DFT results

a metal-ferroelectric-metal stack of (001)-oriented P4mm PbTiO3 and Cr(001) electrodes at zero bias (16 cation planes thick, ending in TiO2 below and PbO above, bcc Cr strained to fit the film, abrupt single-domain model) was studied in r2SCAN+rVV10 (remark: not checked against measurements), where its minimum principal strain of the electrode matched to the film (tensile positive) equals -2.8 % and its higher principal misfit strain in the electrode fitted to the film (+ tensile, − compressive) equals -2.8 %. a metal-ferroelectric-metal stack of (001)-oriented P4mm BaTiO3 and Cr(001) electrodes at zero bias (17 cation planes thick, ending in BaO, bcc Cr strained to fit the film, started as one domain) was studied in r2SCAN+rVV10 (remark: not checked against measurements), where its minimum principal strain of the electrode matched to the film (tensile positive) equals -0.6 % and its higher principal misfit strain in the electrode fitted to the film (+ tensile, − compressive) equals -0.6 %.